First-principles data

We ran r²SCAN on Y2MgGe2 (space group Cmmm) and found that its formation energy per atom is -0.7 eV/atom.
When Sc5N4 (space group R-3m) is calculated with GGA-PBEsol, the formation energy per atom is -1.9 eV/atom.
When KLaTe2 (space group R-3m) is calculated with r²SCAN, the formation energy per atom is -1.8 eV/atom.
We ran HSEsol on Ag4Zn7In4AsTe16 (space group I-4) and found that its formation energy per atom is -0.4 eV/atom.
When YFeSi2 (space group P21/m) is calculated with r²SCAN, the formation energy per atom is -0.6 eV/atom.
We ran r²SCAN on V3W2O12 (space group Pbcn) and found that its formation energy per atom is -2.4 eV/atom.
We ran rev-vdW-DF2 on Zr3Te2 (space group I4/mmm) and found that its formation energy per atom is -0.7 eV/atom.
When YIn8Ga16Al7O48 (space group C2) is calculated with r2SCANh, the formation energy per atom is -2.3 eV/atom.
When SrCa7Zn8O16 (space group Cm) is calculated with r2SCANh, the formation energy per atom is -2.4 eV/atom.
When Zr2Fe (space group I4/mcm) (spin-paired calculation) is calculated with r²SCAN, the formation energy per atom is 0.1 eV/atom.
When Sr2CrMoO6 (space group I4/m) is calculated with r²SCAN, the formation energy per atom is -2.8 eV/atom.
When CsAlO2 (space group Fd-3m) is calculated with r²SCAN, the formation energy per atom is -2.8 eV/atom.
When K3VSe4 (space group I-42m) is calculated with r²SCAN, the formation energy per atom is -1.1 eV/atom.
We ran r2SCAN+U+rVV10 on Mn5SnCl12 (space group C2/m) and found that its formation energy per atom is -1.5 eV/atom.
When W3Mo5 (space group Pmm2) is calculated with r²SCAN, the formation energy per atom is 0.0 eV/atom.
We ran r²SCAN on Nb3Mo3AlSn (space group R3) and found that its formation energy per atom is -0.2 eV/atom.
When SmGa (space group Cmcm) is calculated with r²SCAN, the formation energy per atom is -0.7 eV/atom.
When Cu7In8GeS16 (space group I-4) is calculated with r2SCANh, the formation energy per atom is -0.6 eV/atom.
We ran HSE on BaSi2O5 (space group Cmce) and found that its formation energy per atom is -2.9 eV/atom. In experiments on BaSi2O5 (Pnma), the formation enthalpy is -609 kcal/mol (298 K).
We ran r²SCAN on InZr3N2 (space group P63/mmc) and found that its formation energy per atom is -1.4 eV/atom.
When Ba3Ti3O8 (space group P-1) is calculated with r2SCAN+U, the formation energy per atom is -3.2 eV/atom.
We ran r²SCAN on Sr2Ca2Bi2O (space group I4/mmm) and found that its formation energy per atom is -1.8 eV/atom.
We ran r²SCAN on Sr2Nb2O7 (space group Cmc21) and found that its formation energy per atom is -3.2 eV/atom.
We ran rev-vdW-DF2 on InGaSe2 (space group P3m1) and found that its formation energy per atom is -0.4 eV/atom.